DFT results

According to r²SCAN, Ge4Si3C(11-20) (R3m) (film thickness 5.6 Å) has a surface energy γ of 0.81 J/m2.
At the r²SCAN level, the (100) surface of C54 TiGe2 (Fddd) (11.2 Å film) shows a surface energy γ of 1.52 J/m2.
According to HSE, the (100) surface of HgGeSe2 (Pmn21) (7.8 Å film) has an E_vac − E_CBM of 4.97 eV.
At the r²SCAN level, Na2TeO3(100) (Pma2) (film thickness 5.3 Å) shows an E_vac − E_CBM of 0.94 eV.
According to GGA-PBEsol, Ti2CN (P-1) has a lattice parameter a of 3.004 Å, a b of 5.201 Å and a c-axis length of 5.204 Å.
According to DFT-LDA, the (100) surface of HfO2 (P42/nmc) (3.5 Å film) has an average distance from each atom to its closest neighbor of 1.964 Å, a distance between the top and bottom atomic planes of the slab of 1.862 Å and a shortest interatomic distance d_min of 1.964 Å.
At the HSE06@PBE level, InAlN2(11-20) (P3m1) (film thickness 9.9 Å) shows a theoretical band gap Eg of 2.07 eV. Measurements on Al0.5In0.5N (alloy, wurtzite, P63mc) find an optical gap of 2.56 eV (film, sputtered on sapphire, degenerate n-type 10^20-10^21 cm-3, Burstein-Moss shifted).
At the HSE level, a two-dimensional crystal of BiSb3Te6 (Pm) (2L) shows an IP of 4.91 eV.
At the GGA-PBE level, Al replacing Ga (site 1 of 3) in Lu2CoGa8 (P4/mmm) (12.5% Al doping) shows a near-Fermi-level density of states (DOS, window half-width ≈ 0.4 eV) of 0.349 states/eV per atom.
At the optB88-vdW level, Fe replacing Co in CoNi2S4 (Fddd) (1-in-4 replacement) (remark: doubtful: it includes the strain energy of another functional's geometry) shows a substitutional energy of 0.04 eV.
According to LDA+U, MgVF5 (C2/c) has a maximum spin magnetic moment on a single atom of 1.857 Bohr magnetons.
At the GGA-PBE level, HfSnO4(010) (Cmmm) (film thickness 13.7 Å) shows an E_vac − E_CBM of 5.47 eV.
At the GGA-PBEsol level, a (100) surface slab of Fe2Co4Ni (approximately 10 Å thick, indexed in the ordered unit cell, with Pt on the outermost Co sites) shows a work function Φ of 5.22 eV.
According to r²SCAN, neutral As on the B site in In2BP2As (I-4m2) (30-atom supercell) (remark: doubtful) has a near-Fermi-level density of states (DOS, window half-width ≈ 0.4 eV) of 0.221 states/eV per atom.
At the BLYP level, Hg replacing Al in In2AlGaAs3Sb (Pm) (1-in-4 replacement) (remark: doubtful: it includes the strain energy of another functional's geometry) shows a substitutional energy of 1.52 eV.
At the rev-vdW-DF2 level, WC-type NbN(11-20) (P-6m2) (film thickness 8.8 Å) (remark: doubtful: it includes the strain energy of another functional's geometry) shows a surface energy γ of 3.33 J/m2.